We ran r2SCAN on Si-adsorbed fcc Cu(111), 1 Si atom per simulation cell (lateral cell area of 89 Å²) and found that its d(Cu–Si), mean over bonds between added atoms and substrate is 2.27 Å.